Simulation summary

The reaction O-WCl4* + H2O → O-WCl3(OH)* + HCl (co-reactant's ligand exchange; following O-H* + WCl5 → O-WCl4* + HCl; the grafted W is bonded to one O of the surface) on hydroxyl-covered α-Al$_{2}$O$_{3}$(0001) surface bearing 15.3 bridging OH groups nm⁻² (surface cell area 1.37 nm²) was studied in r²SCAN+rVV10, where its r(W-O), bond formed, in the product geometry equals 1.91 Å.